Calculated properties

compound, system, theory, remark, log10(R_W(110)/R_SiO₂) for uptake at 150 °C, log10(R_W(110)/R_SiO₂) for uptake at 250 °C
bare W(110) versus amorphous SiO2 with 4.1 OH per nm², "initial uptake of trichloro(cyclopentadienyl)hafnium after the inhibitor acetylacetone (enol) (100 Pa; a layer with a one-molecule gap in each cell wherever it stays), precursor at 10 Pa", transition-state theory on optB88-vdW//r2SCAN+rVV10 (no better than guessing on published processes), "r2SCAN+rVV10 missed its lab check on sticking probabilities; first steps on ideal surfaces, not a film's selectivity; one patch of a glass that a learned potential made; the slab has a lower form; this approach missed its lab check on selectivity; uptake on SiO2 may be too low; uptake on W(110) may be too high", 0.2, 1.0